Computed values

| crystal | space group | system | method | remark | surface energy per unit area [J/m^2] | expt. |
|---|---|---|---|---|---|---|
| rock-salt magnesium oxide | - | (100) surface | r²SCAN+rVV10 | - | 1.27 | surface energy = 1.2 J/m² ((100) face, fracture energy, fracture experiments) |
| Zr2CdAl | P4/mmm | (211) surface | DFT (r2SCAN) | - | 1.69 | - |
| CrIr2Zn | P4/mmm | (103) surface | DFT (r2SCAN) | - | 2.24 | - |
| barium metatantalate | Pbam | (010) surface | DFT (r2SCAN) | - | 0.89 | - |
| Be2SnGeP4 | I-4 | (116) surface | DFT (r2SCAN) | - | 1.13 | - |
| silver aluminate | Pna21 | (210) surface | DFT (r2SCAN) | may be polar | 1.32 | - |
| zinc-blende ZnSe | F-43m | (110) surface | DFT (r2SCAN) | - | 0.42 | surface energy = 0.6 J/m² ((110) face, fracture energy, fracture experiments) |
| Ag2CdGeTeS3 | Cm | (010) surface | r²SCAN+rVV10 | - | 0.54 | - |
| Al5Ge | Cmmm | (021) surface | DFT (r2SCAN) | - | 0.83 | - |
| Cd2Si2SbP3 | C2 | (30-1) surface | r²SCAN+rVV10 | - | 0.81 | - |
| CdGa2SnO6 | R3 | (10-17) surface | DFT (r2SCAN) | may be polar | 1.19 | - |
| Rb2Te3 | Pnma | (201) surface | r²SCAN+rVV10 | - | 0.24 | - |